DFT results

Q: What does PET-OMAD-S (machine-learned potential) give for niobium gallium carbide (Nb<sub>3</sub>Ga<sub>2</sub>C) (P4<sub>1</sub>32)?
A: The shear modulus (VRH average) is 93.98 GPa, the aggregate Young's modulus Y (VRH) is 240.2 GPa, the single-crystal elastic constant C11 is 276.1 GPa, the single-crystal elastic constant C12 is 132.2 GPa, the single-crystal elastic constant C44 is 112.3 GPa and the Poisson's ratio ν<sub>H</sub> in the Hill approximation is 0.278.

Task: estimate the PBEsol result for neutral interstitial Al in gallium aluminum phosphide (Ga<sub>2</sub>Al<sub>5</sub>P<sub>7</sub>) (Imm2) (28-atom cell).
Answer: maximum host-atom displacement 0.136 Å

Q: What does r²SCAN give for the (11-20) surface of ordered ScAs<sub>0.5</sub>Sb<sub>0.5</sub> (R-3m) (7.9 Å film)?
A: The electron work function is 4.23 eV.

Task: estimate the r²SCAN result for Zn3Cd2S3Se2 (Immm).
Answer: D<sub>calc</sub> 5.913 g/cc, avg. NN distance r<sub>NN</sub> 2.635 Å, lattice constant a 3.757 Å, length of lattice vector b 5.340 Å, length of lattice vector c 18.90 Å and average distance between Cd and its 6 nearest neighbours 2.704 Å

Task: estimate the r²SCAN result for FeSN (Pmn21).
Answer: formation enthalpy -0.07 eV/atom

Q: What does MACE-MPA-0 (machine-learned potential) give for Ba1 Mn1 P2 Se8 (P-3)?
A: The average volume per atom is 25.5 Å3/atom.

Q: What does PBEsol give for a neutral B vacancy defect (3-fold site) in cesium octahydridotriborate (CsB<sub>3</sub>H<sub>8</sub>) (Cmcm) (72-atom cell) (remark: doubtful: the result may have an error that comes from the set-up or the analysis)?
A: The mean radial shift ⟨Δr⟩ of the defect's first neighbours (negative if inward) is -0.452 Å.

Q: What does SCAN+rVV10 give for a neutral O vacancy (site 5 of 5) in NiSe2V2O10 (P-1) (30-atom cell, from the pure elements) (remark: doubtful: it includes the strain energy of another functional's geometry)?
A: The defect formation energy is 3.62 eV.